According to PBEsol+D3(BJ), ordered Cd0.5Mg0.5S0.5Se0.5 (space group No. 25) has a theoretical minimum direct band gap of 1.674 eV.